{"compound": "single W adatom on hydroxylated monoclinic HfO2(-111), with 2.3 terminal OH and 2.3 bridging OH per nm²", "system": "unreacted adsorbed state", "method": "HSE06+D3(BJ)//r2SCAN+rVV10", "remark": "the same calculation in r2SCAN+rVV10 missed its lab check; rests on an intact structure that is metastable against reacting with the surface", "adatom binding energy E_b, free-atom reference (positive = bound) [eV]": 2.33}
{"compound": "Re monomer on monolayer MoS₂", "system": "unreacted adsorbed state", "method": "r2SCAN+rVV10", "remark": "this method missed its lab check; the intact adatom is only metastable", "adatom binding energy E_b, free-atom reference (positive = bound) [eV]": 1.69}
{"compound": "single Mg adatom on α-cristobalite SiO2(101) with 2.4 OSiMe3 and 2.4 OH per nm²", "system": "unreacted adsorbed state", "method": "rev-vdW-DF2", "remark": "the same calculation in r2SCAN+rVV10 missed its lab check; an atom lies within the surface", "adatom binding energy E_b, free-atom reference (positive = bound) [eV]": 0.16}
{"compound": "a single Sn adatom on Ag(111)", "system": "unreacted with the surface", "method": "DFT-PBEsol", "remark": "the same calculation in r2SCAN+rVV10 missed its lab check; the program warned about an electronic state", "adatom binding energy E_b, free-atom reference (positive = bound) [eV]": 3.19}
{"compound": "a single Fe adatom on bare wurtzite ZnO(10-10)", "system": "unreacted with the surface", "method": "r2SCAN+rVV10", "remark": "this method missed its lab check", "adatom binding energy E_b, free-atom reference (positive = bound) [eV]": 2.63}
{"compound": "single Re adatom on uncoated ZrN(100)", "system": "unreacted adsorbed state", "method": "DFT-PBEsol", "remark": "the same calculation in r2SCAN+rVV10 missed its lab check", "adatom binding energy E_b, free-atom reference (positive = bound) [eV]": 4.82}
{"compound": "single Ag adatom on β-Si3N4(10-10) with 4.5 NH2 and 4.5 NH per nm²", "system": "unreacted adsorbed state", "method": "HSE06+D3(BJ)//r2SCAN+rVV10", "remark": "the same calculation in r2SCAN+rVV10 missed its lab check", "adatom binding energy E_b, free-atom reference (positive = bound) [eV]": 0.60}
{"compound": "one Zn adatom on a Si(111) surface whose top Si atoms each carry one CH₃", "system": "unreacted adsorbed state", "method": "r2SCAN+rVV10", "remark": "this method missed its lab check", "adatom binding energy E_b, free-atom reference (positive = bound) [eV]": 0.11}
{"compound": "one Ir atom adsorbed on clean p(2×2)-reconstructed Ge(100) with asymmetric dimers", "system": "not restricted to non-reactive adsorption", "method": "r2SCAN+rVV10", "remark": "this method missed its lab check; may include a change of the surface itself; an atom lies within the surface; it reacts with the surface, and a lower structure may well be missing", "adatom binding energy E_b, free-atom reference (positive = bound) [eV]": 6.85}
{"compound": "isolated Nb adatom on Al(111)", "system": "unreacted adsorbed state", "method": "r2SCAN+rVV10", "remark": "this method missed its lab check", "adatom binding energy E_b, free-atom reference (positive = bound) [eV]": 3.65}
{"compound": "isolated Mn adatom on Mo(110)", "system": "unreacted adsorbed state", "method": "RPBE", "remark": "the same calculation in r2SCAN+rVV10 missed its lab check", "adatom binding energy E_b, free-atom reference (positive = bound) [eV]": 2.85}
{"compound": "Nb monomer on the bare TiN(111) surface with Ti termination", "system": "unreacted adsorbed state", "method": "r2SCAN+rVV10", "remark": "this method missed its lab check; the program warned about an electronic state; the slab's magnetism may be an artefact", "adatom binding energy E_b, free-atom reference (positive = bound) [eV]": 5.40}
{"compound": "lone Bi adatom on an octahedrally coordinated (1T) SnS₂ monolayer", "system": "unreacted adsorbed state", "method": "r2SCAN+rVV10", "remark": "this method missed its lab check; the intact adatom is only metastable", "adatom binding energy E_b, free-atom reference (positive = bound) [eV]": 0.62}
{"compound": "Cu (isolated adatom) on WO₃ (monoclinic, bare (001) face)", "system": "unreacted adsorbed state", "method": "DFT-PBEsol", "remark": "the same calculation in r2SCAN+rVV10 missed its lab check", "adatom binding energy E_b, free-atom reference (positive = bound) [eV]": 3.54}
{"compound": "single Sn adatom on uncoated TiC(100)", "system": "unreacted adsorbed state", "method": "r2SCAN+rVV10", "remark": "this method missed its lab check", "adatom binding energy E_b, free-atom reference (positive = bound) [eV]": 2.86}
{"compound": "Nb monomer on monolayer MoSe₂", "system": "unreacted adsorbed state", "method": "rev-vdW-DF2", "remark": "the same calculation in r2SCAN+rVV10 missed its lab check; the program warned about an electronic state", "adatom binding energy E_b, free-atom reference (positive = bound) [eV]": 2.45}
{"compound": "a single Sb adatom on bare θ-TaN(0001), ending in Ta", "system": "unreacted with the surface", "method": "RPBE", "remark": "the same calculation in r2SCAN+rVV10 missed its lab check", "adatom binding energy E_b, free-atom reference (positive = bound) [eV]": 4.39}
{"compound": "single Bi adatom on uncoated NiAl(110)", "system": "unreacted adsorbed state", "method": "r2SCAN+rVV10", "remark": "this method missed its lab check", "adatom binding energy E_b, free-atom reference (positive = bound) [eV]": 3.36}